Computed values

Task: estimate the EAM (force field) result for a (0 1 0)-oriented MoW2 surface in #63 (13.3 Å film).
Answer: surface energy 2.31 J/m2

Q: What does SCAN+rVV10 give for a (1 1 0)-oriented VKCl6 surface in #216 (17.0 Å film)?
A: The electron affinity is 6.49 eV.

Task: estimate the DFT (PBEsol) result for Co3FeB4 in #6.
Answer: density of states within about 0.4 eV of the Fermi level 0.658 states/eV per atom, spin polarisation near the Fermi level -27.13 % and largest spin moment on one atom 0.838 μB

Task: estimate the vdW-DF-cx result for a (0 0 1)-oriented AlZnTi3 surface in #63 (7.8 Å film).
Answer: work function 3.97 eV

Q: What does DFT (r2SCAN) give for Fe6Co3Pt2Ni in P4mm (remark: doubtful: it relaxed to a cell whose proportions differ from the given one's by over 8%)?
A: The density of states within about 0.4 eV of the Fermi level is 0.662 states/eV per atom, the spin polarisation near the Fermi level is -62.16 %, the shear modulus (Hill average) is 80.20 GPa, the Young's modulus (Hill average) is 212.3 GPa, the elastic constant C11 is 287.4 GPa and the elastic constant C12 is 139.5 GPa.

Q: What does hybrid DFT (HSE06) give for the (11-20) surface of O3-NaCoO2 in R-3m (4.3 Å film)?
A: The net magnetic moment is 0.67 μB/atom.

Task: estimate the BEEF-vdW result for Zn substituting for Cu in Ag3CuCo2Sn2 in R-3m (1 in 4).
Answer: density of states within about 0.4 eV of the Fermi level 0.619 states/eV per atom

Q: What does DFT (r2SCAN) give for Hf substituting for Ba in BaCaAu2 in P4/mmm (1 in 8)?
A: The lattice constant a is 3.782 Å, the lattice constant c is 7.453 Å, the mean distance from the doped site to its 14 nearest neighbours is 3.303 Å and the change in volume per atom is -2.687 %.

Q: What does DFT (r2SCAN) give for Y4CN in #74?
A: The formation energy is -0.87 eV/atom.

Task: estimate the DFT (r2SCAN) result for SnBa5S6 in #12 (remark: doubtful).
Answer: hole mass (harmonic mean over directions) 1.710 m_e

Q: What does rigid-ion Morse (force field) give for the (10-10) surface of SrCa2O3 in P-3m1 (12.0 Å film)?
A: The surface energy is 2.04 J/m2.

Task: estimate the vdW-DF3-opt2 result for Nb3Te2Se4 in #1 (remark: doubtful: it includes the strain energy of another functional's geometry).
Answer: formation energy -0.72 eV/atom

Q: What does DFT (r2SCAN) give for Ag7In3 in C2/m?
A: The volume is 18.7 Å³/atom.

Q: What does hybrid DFT (HSE06) give for Sn3AuBa in #107?
A: The theoretical band gap is 0.00 eV.

Task: estimate the hybrid DFT (HSE06) result for a (1 0 0)-oriented Zn2MgTe3 surface in #119 (10.9 Å film).
Answer: electron affinity 3.18 eV

Task: estimate the HSE12+SOC result for a (0 0 1)-oriented Ca5Se4Te surface in #87 (11.9 Å film).
Answer: theoretical band gap 3.16 eV

Task: estimate the r2SCAN+rVV10 result for a (1 1 0)-oriented ZnNiCoTi surface in #216 (10.2 Å film).
Answer: surface energy 2.37 J/m2

Q: What does optPBE-vdW give for V5Nb5Ta2 in #10?
A: The formation energy is 0.07 eV/atom.

Task: estimate the rev-vdW-DF2 result for Ti3Te2Se in #12 (remark: doubtful: it relaxed to a cell whose proportions differ from the given one's by over 8%).
Answer: volume 21.3 Å³/atom

Task: estimate the GAM result for a (1 0 0)-oriented NbEuNaKO5 surface in #129 (11.3 Å film) (remark: doubtful: it includes the strain energy of another functional's geometry).
Answer: surface energy 0.71 J/m2

Task: estimate the DFT (PBEsol) result for the (100) surface of Sc2MoGa5 in I4mm (6.1 Å film).
Answer: surface energy 1.46 J/m2

Task: estimate the hybrid DFT (HSE06) result for the (10-11) surface of hcp Al in P63/mmc (15.3 Å film) (remark: doubtful: it includes the strain energy of another functional's geometry).
Answer: surface energy 0.88 J/m2
Measurements on Al (phase not stated) find a mean surface energy of 1.08 J/m² (at melting point).

Q: What does DFT (PBEsol) give for FeNb2Ta3 in #65?
A: The longitudinal speed of sound in a polycrystal is 4.609 km/s, the transverse speed of sound in a polycrystal is 2.065 km/s and the elastic Debye temperature is 273.5 K.

Q: What does DFT (PBEsol) give for an As-on-O substitution in Ba4O3 in #215 (1 in 12) (remark: doubtful)?
A: The net spin moment of the cell is 0.184 μB and the largest spin moment on one atom is 0.001 μB.